With PBE0, we obtain for Mg on Al's site next to a vacancy of Al in rhombohedral LaAlO3 [R-3c] (remark: the host may rearrange around v_Al(-1)) a binding energy (positive if they attract) (Mg_Al(-1) + v_Al(-1) → Mg_Al–v_Al(-2)) of 0.34 eV.
With r²SCAN, we obtain for an oxygen–indium divacancy (V_O–V_In) in bixbyite indium oxide [Ia-3, No. 206] (remark: the host may rearrange around v_In–v_O(+2)) a binding energy (positive if they attract) (v_In(0) + v_O(+2) → v_In–v_O(+2)) of 1.38 eV.
Calculations on a Ta–Lu defect pair (Ta_Hf–Lu_Hf) in baddeleyite-type hafnium oxide with HSE06 yield a binding energy (positive if they attract) (Lu_Hf(0) + Ta_Hf(+1) → Lu_Hf–Ta_Hf(+1)) of 0.10 eV, a binding energy (positive if they attract) (Lu_Hf(-1) + Ta_Hf(+1) → Lu_Hf–Ta_Hf(0)) of 0.30 eV, a binding energy (positive if they attract) (Lu_Hf(-1) + Ta_Hf(0) → Lu_Hf–Ta_Hf(-1)) of 0.07 eV and a binding energy (positive if they attract) (Lu_Hf(-1) + Ta_Hf(-1) → Lu_Hf–Ta_Hf(-2)) of -0.14 eV.
With HSE06, we obtain for P on Si's site next to interstitial H in Si2N2O [Cmc21] (remark: P_Si–H_i(+2) is lower with its parts further apart) a binding energy (positive if they attract) (P_Si(+1) + H_i(+1) → P_Si–H_i(+2)) of -0.97 eV.
Calculations on a H–F defect pair (H_i–F_O) in alpha-alumina [R-3c, No. 167] with HSE06 (remark: a lower state of F_O–H_i(+3) may be missing) yield a binding energy (positive if they attract) (Fermi level at the valence band's top) of -0.01 eV.
Calculations on a C–Be defect pair (C_O–Be_Ga) in beta-gallium oxide with PBE0 yield a binding energy (positive if they attract) (Be_Ga(-1) + C_O(+4) → Be_Ga–C_O(+3)) of 2.31 eV, a binding energy (positive if they attract) (Be_Ga(-1) + C_O(0) → Be_Ga–C_O(-1)) of -0.77 eV and a binding energy (positive if they attract) (Be_Ga(-1) + C_O(-1) → Be_Ga–C_O(-2)) of -1.23 eV.
With HSE06, we obtain for a F–Al defect pair (F_O–Al_Hf) in HZO [Pc, No. 7] (compositionally ordered alloy) a binding energy (positive if they attract) (Al_Hf(0) + F_O(+1) → Al_Hf–F_O(+1)) of 0.21 eV, a binding energy (positive if they attract) (Al_Hf(-1) + F_O(+1) → Al_Hf–F_O(0)) of 0.58 eV, a binding energy (positive if they attract) (Al_Hf(-1) + F_O(0) → Al_Hf–F_O(-1)) of 0.44 eV and a binding energy (positive if they attract) (Al_Hf(-1) + F_O(-1) → Al_Hf–F_O(-2)) of 0.33 eV.
Calculations on a F–Cd defect pair (F_N–Cd_Ga) in gallium nitride with HSE06 yield a binding energy (positive if they attract) (Fermi level at the valence band's top) of 1.11 eV, a binding energy (positive if they attract) (Fermi level at mid-gap) of 1.58 eV, a binding energy (positive if they attract) (Fermi level at the conduction band's bottom) of 0.79 eV and a binding energy (positive if they attract) (between neutral defects) of 3.28 eV.
Calculations on a vacancy–Al defect pair (V_O–Al_Zr) in monoclinic zirconia with HSE06 yield a binding energy (positive if they attract) (Fermi level at mid-gap) of 1.20 eV, a binding energy (positive if they attract) (Fermi level at the conduction band's bottom) of -0.13 eV and a binding energy (positive if they attract) (between neutral defects) of 3.75 eV.
Calculations on a F–O defect pair (F_i–O_C) in 4H-silicon carbide with HSE06 yield a binding energy (positive if they attract) (O_C(+2) + F_i(-1) → O_C–F_i(+1)) of 2.99 eV and a binding energy (positive if they attract) (O_C(+1) + F_i(-1) → O_C–F_i(0)) of 2.24 eV.
With HSE06, we obtain for a Ge–Ge defect pair (Ge_Si–Ge_Si) in α-quartz silica [P3221, No. 154] (remark: Ge_Si–Ge_Si(-2) has rearranged away from the named sites; some electrons of Ge_Si–Ge_Si(-2) may be the host's own; the host may rearrange around Ge_Si–Ge_Si(-2)) a binding energy (positive if they attract) (Fermi level at the conduction band's bottom) of 0.39 eV.
With HSE06, we obtain for a Si–Ge defect pair (Si_N–Ge_Si) in beta-silicon nitride (remark: Ge_Si–Si_N can rearrange into a lower defect) a binding energy (positive if they attract) (Fermi level at the valence band's top) of 3.03 eV and a binding energy (positive if they attract) (Fermi level at mid-gap) of 1.72 eV.